DFT results

Crystal	System	Theory	Remark	Binding energy relative to the free atom (positive = bound) [eV]
a single Au adatom on Si(111), with one CH3 on each top Si atom	unreacted with the surface	r²SCAN+rVV10	this method missed its lab check; may include a change of the surface itself	0.43
single Pt atom adsorbed on the pristine β-Si$_3$N$_4$(0001) surface	unreacted with the surface	HSE06+D3(BJ)//r²SCAN+rVV10	the same calculation in r2SCAN+rVV10 missed its lab check; the surface is metastable, as it has a lower form	5.28
single titanium adatom on a bare AlN(10-10) surface	unreacted with the surface	HSE06+D3(BJ)//r²SCAN+rVV10	the same calculation in r2SCAN+rVV10 missed its lab check	3.55
individual Ag atom on the (110) surface of Mo	unreacted with the surface	PBEsol	the same calculation in r2SCAN+rVV10 missed its lab check	3.04
single W adatom on θ-TaN(0001), with a full layer of NH in the places of the next N	unreacted with the surface	PBEsol	the same calculation in r2SCAN+rVV10 missed its lab check; rests on an intact structure that is metastable against reacting with the surface; an idealized termination	5.09
single Ru adatom on α-cristobalite SiO2(101) with 4.9 Si-H per nm²	including any reaction with the surface	HSE06+D3(BJ)//r²SCAN+rVV10	the same calculation in r2SCAN+rVV10 missed its lab check; it reacts with the surface, and a lower structure may well be missing	1.95
In/α-Al$_2$O$_3$(0001) (single adatom, clean surface)	unreacted with the surface	r²SCAN+rVV10	this method missed its lab check	1.79
a single Mo adatom on bare TiN(100)	unreacted with the surface	RPBE	the same calculation in r2SCAN+rVV10 missed its lab check	1.69
a single Pt adatom on bare β-Mo2N(001)	unreacted with the surface	RPBE	the same calculation in r2SCAN+rVV10 missed its lab check	5.13
single Mo adatom on Ru(0001), with a quarter layer of O in hcp hollows (2×2)	unreacted with the surface	RPBE	the same calculation in r2SCAN+rVV10 missed its lab check; rests on an intact structure that is metastable against reacting with the surface	3.39
single Au adatom on monolayer h-BN	unreacted with the surface	PBEsol	the same calculation in r2SCAN+rVV10 missed its lab check	0.41
one Ir atom adsorbed on bare NiSi(010) (Pnma, b < a and b < c)	including any reaction with the surface	RPBE	the same calculation in r2SCAN+rVV10 missed its lab check; may include a change of the surface itself; it reacts with the surface, and a lower structure may well be missing; the thin slab distorts; the surface is metastable, as it has a lower form	7.07
single adatom of Sb on a one-layer-thick WS$_2$ sheet	unreacted with the surface	HSE06+D3(BJ)//r²SCAN+rVV10	the same calculation in r2SCAN+rVV10 missed its lab check	0.45
single molybdenum adatom on a bare MgO(100) surface	unreacted with the surface	PBEsol	the same calculation in r2SCAN+rVV10 missed its lab check	0.59
single nickel adatom on a bare NiAl(110) surface	unreacted with the surface	RPBE	the same calculation in r2SCAN+rVV10 missed its lab check	3.24
a single Ir adatom on monolayer 1T-PtSe2	unreacted with the surface	rev-vdW-DF2	the same calculation in r2SCAN+rVV10 missed its lab check; rests on an intact structure that is metastable against reacting with the surface	3.31